Task: estimate the r²SCAN result for Pd4Pt5Zn (P4/mmm).
Answer: states at the Fermi level per eV per atom of its element (Pd 4d) 1.55, states at the Fermi level per eV per atom of its element (Pt 5d) 1.48 and states at the Fermi level per eV per atom of its element (Zn 3d) 0.017

Task: estimate the r²SCAN result for Mn6CoNi (P4/mmm).
Answer: colour CIELAB (L*) 83, colour CIELAB (a*) -2, colour CIELAB (b*) 6 and colour CIELAB (C*) 6